Simulation summary

DFT-LDA gives SrCd₂SnSi in I4mm (remark: doubtful) a D(E) averaged from about 0.2 eV below to about 0.2 eV above EF of 0.359 states/eV per atom.
rVV10 gives NbCu₃ in Pm-3m a D(E) averaged from about 0.2 eV below to about 0.2 eV above EF of 1.778 states/eV per atom and an average Fermi velocity of 1.975 10⁵ m/s.